N(CH$_3$)$_2$ adsorbed on the η2-phase CuAl (001) surface, Al/Cu-terminated, in the b < c < a cell setting, 1.23 nm² of surface per periodic cell by rev-vdW-DF2 (remark: not checked against measurements) => E$_f$/adsorbate (mean) at 0.8 per nm², gas references CH$_4$, NH$_3$ and H$_2$ 0.72 eV, E$_f$/adsorbate (mean) at 1.6 per nm², gas references CH$_4$, NH$_3$ and H$_2$ 0.71 eV, E$_f$/adsorbate (mean) at 5.7 per nm², gas references CH$_4$, NH$_3$ and H$_2$ 1.42 eV
polar orthorhombic (Pca21) HfO$_2$ with Na on 6.25% of the cation sites and compensating vacancies on 4.69% of the O sites, fully relaxed, single Hf$_{30}$Na$_2$O$_{61}$ SQS by LDA (remark: not checked against measurements; the polar phase is strongly distorted) => VRH bulk modulus 196 GPa, shear modulus G (VRH) 88 GPa